[r²SCAN+D4] C14H8S2 (P21/c, #14), under 2 GPa pressure: hole eff. mass (directional harmonic avg.) = 2.028 m_e
[HSE06+D3] chlorothiazide (C7H6ClN3O4S2) (P1, #1), +1.5% isotropic strain within the (001) plane (remark: doubtful): hole eff. mass (directional harmonic avg.) = 5.204 m_e
[HSE06] magnesium niobate (P-31m, #162), using the MgV2O6 cell parameters (remark: doubtful: two programs disagree under PBEsol): hole eff. mass (directional harmonic avg.) = 1.687 m_e
[rVV10] FeN3O3Br (P63mc, #186), under 2 GPa pressure (remark: doubtful): hole eff. mass (directional harmonic avg.) = 2.539 m_e